Compound	Symmetry	System	Functional	Average DOS within approximately ±0.2 eV of the Fermi level [states/eV per atom]
SnCu	R-3m	on the lattice of AlCu	PBE	0.274